| formula | symmetry | method | G [GPa] | tensile modulus [GPa] | Poisson's ratio ν | density ρ [g/cm3] | bulk modulus −V(∂P/∂V) [GPa] | universal anisotropy index (5G_V/G$_R$ + K$_V$/K$_R$ − 6) |
|---|---|---|---|---|---|---|---|---|
| Ga$_2$IrTi | No. 63 | r²SCAN | 44.2 | 121 | 0.37 | 10.1 | 156 | 1.9 |